First-principles data

Within OFR2, the Zr-Ir-Au compound ZrIr2Au [No. 123] is found to have a ΔE_f of -0.6 eV atom⁻¹.